Computed values

| formula | symmetry | theory | result |
|---|---|---|---|
| BaIr$_{3}$Si$_{7}$ | R$\bar{3}$c | r2SCAN | NN Ir–Si separation 2.45 angstrom; NN Ba–Ir separation 3.16 angstrom |
| Y$_{2}$ZnAl | Fm$\bar{3}$m | r2SCAN | NN Y–Al separation 3.11 angstrom; NN Y–Zn separation 3.11 angstrom |
| MgHgNpI$_{6}$ | P312 | r²SCAN+rVV10 | NN Mg–I separation 2.93 angstrom; NN Np–I separation 3.01 angstrom; NN Hg–I separation 3.57 angstrom |
| K3Pa4O12 | Im-3m | r2SCAN | NN Pa–O separation 2.16 angstrom; NN K–O separation 2.99 angstrom |
| SrO | P6$_{3}$/mmc | r2SCAN | NN Sr–O separation 2.47 angstrom |
| TiTaB$_{4}$ | I$\bar{4}$m2 | r2SCAN | shortest B–B bond length 1.74 angstrom; NN Ti–B separation 2.36 angstrom; NN Ta–B separation 2.38 angstrom |
| KNaHfO$_{3}$ | C2/c | r2SCAN | NN Hf–O separation 1.91 angstrom; NN Na–O separation 2.27 angstrom; NN K–O separation 2.90 angstrom |
| SrBiCr$_{2}$O$_{6}$ | P1 | r²SCAN+U | NN Cr–O separation 1.84 angstrom; NN Bi–O separation 2.24 angstrom; NN Sr–O separation 2.51 angstrom |
| Ni$_{2}$ZnAl$_{2}$ | P4/mbm | r2SCAN | NN Ni–Al separation 2.40 angstrom; NN Ni–Zn separation 2.56 angstrom |
| NaLiSc$_{2}$F$_{8}$ | Cmmm | r2SCAN | NN Sc–F separation 1.96 angstrom; NN Li–F separation 2.04 angstrom; NN Na–F separation 2.23 angstrom |
| RbNp2Cl7 | Cmmm | r²SCAN+rVV10 | NN Np–Cl separation 2.74 angstrom; NN Rb–Cl separation 3.68 angstrom |
| Y$_{2}$C | Cmcm | r2SCAN | NN Y–C separation 2.40 angstrom |